compound; case; theory; remark; result
amorphous HfO2 between Ti3AlC(001) electrodes; model's only Al atom bonded to seven Ti and two Hf in the electrode in a stack; PBEsol on r2SCAN geometries; "atoms' shifts narrowly missed their lab check; one small model of the interface; the stack's own moments are left out; the frozen core made Al's shifts 12% off in test molecules"; initial-state ΔEB(Al 2p) relative to the mean EB inside the electrode -0.42 eV
In₀.₅Ga₀.₅As(110)–Al₂O₃ interface structure; model's only Al atom bonded to six O in the amorphous Al2O3 in a stack; PBEsol on HSE06 geometries; "atoms' shifts narrowly missed their lab check; one small model of the interface; the alloy is an ordered stand-in; the frozen core made Al's shifts 12% off in test molecules"; initial-state Al 2p BE shift vs. the mean BE inside a-Al₂O₃ 0.26 eV
Ru(0001)/a-Al₂O₃/Ru(0001); model's only Al atom bonded to four O and one Ru in the amorphous Al2O3 in a stack; PBEsol on r2SCAN geometries; "atoms' shifts narrowly missed their lab check; one small model of the interface; the stack has a lower, rebuilt form; the shift's zero is unsure by a few tenths of an eV; the frozen core made Al's shifts 12% off in test molecules"; initial-state Al 2p binding-energy shift (relative to the mean line 3 to 5.5 Å from the metal in the amorphous Al2O3) -0.07 eV
metal-insulator-metal stack (amorphous Al₂O₃, TiN(001) electrodes); model's only Al atom bonded to three O and one N in the amorphous Al2O3 in a stack; PBEsol on r2SCAN geometries; "atoms' shifts narrowly missed their lab check; one small model of the interface; the stack has a lower, rebuilt form; the shift's zero is unsure by a few tenths of an eV; the frozen core made Al's shifts 12% off in test molecules"; initial-state Al 2p binding-energy shift (relative to the mean line 3 to 5.5 Å from the metal in the amorphous Al2O3) -0.45 eV
W(110)/a-Al₂O₃/W(110); model's only Al atom bonded to three W and two O in the amorphous Al2O3 in a stack; PBEsol on r2SCAN geometries; "atoms' shifts narrowly missed their lab check; one small model of the interface; the stack has a lower, rebuilt form; the shift's zero is unsure by a few tenths of an eV; the frozen core made Al's shifts 12% off in test molecules"; initial-state Al 2p binding-energy shift (relative to the mean line 3 to 5.5 Å from the metal in the amorphous Al2O3) -0.82 eV